Calculated properties

HSE06 run on Sn3As2Se5S (space group P1) finished: mixing energy relative to Sn3As2S6 and Sn3As2Se6 in the P-3 structure = 0.836 meV per atom